Calculated properties

| crystal | system | theory | remark | passivation reaction energy (negative if exothermic) exchanging atoms with black P and Ge (Fermi level at mid-gap of Si0.5Ge0.5) [eV] |
|---|---|---|---|---|
| a Ge dangling bond (backed by two Si and one Ge) with P in place of the Ge near the interface of SiO2 on relaxed Si0.5Ge0.5(001) | 0.9 Å into the Si0.5Ge0.5 from interface 1 | HSE06 | one site in one model; not checked against measurements | -1.01 |